Computed values

We ran r2SCAN on a (100) slab of LiMgCl₂Br (P2₁/m) (12.5 Å thick) and found that its surface energy is 0.2 J/m².
When the (001) surface of CrAl8 (I4/mmm) (7.8 Å film) is calculated with r2SCAN+rVV10, the work function is 4.5 eV.
When a neutral Co-on-Gd antisite in Gd3CoAlS7 (P63) (24-atom cell) is calculated with PBEsol+DMFT, the largest lasting moment of a d shell in the paramagnet is 1.155 μB and the largest instantaneous moment of a d shell is 1.532 μB.
When CoPtCu (I4mm) is calculated with r2SCAN, the energy of formation is 0.0 eV per atom.
When a (001) slab of LaAl₃O₆ (C2/c) (8.2 Å thick) is calculated with HISS, the calculated band gap is 5.5 eV.
We ran SG4 on Cs₂CaClI₃ (Immm) (remark: doubtful) and found that its hole mass (harmonic mean over directions) is 1.591 m_e.
When a (11-20) slab of Ag₂AuIn (P3m1) (6.0 Å thick) is calculated with PBEsol, the work function is 4.3 eV.
We ran HSE06 on a slab cut parallel to the (10-10) plane of Fe₃Al (~9 Å slab cut parallel to {10-10} of the hexagonal parent structure, with Ru occupying the outermost Fe sites) and found that its density of states within about 0.2 eV of the Fermi level is 0.315 states/eV per atom, its spin polarisation near the Fermi level is -18.82 % and its largest spin moment on one atom is 3.009 μB.
When Zn substituting for Cd (next to 3 O) in Cd₃O₂S (Cc) (site fraction 1/18) is calculated with PBEsol, the calculated gap between filled and empty levels is 0.000 eV.
When S substituting for Br in H4CoO2Br2 (C2/m) (1 in 6) is calculated with LDA+U, the net spin moment of the cell is 8 μB and the largest spin moment on one atom is 2.560 μB.
We ran PBEsol on As substituting for Se (4-fold site) in LaSe2 (C2/m) (1 in 20) and found that its net spin moment of the cell is 1 μB and its largest spin moment on one atom is 0.213 μB.
When ZnInGa (C2/m) is calculated with r2SCAN (remark: doubtful: it includes the strain energy of another functional's geometry), the energy of formation is 0.1 eV per atom.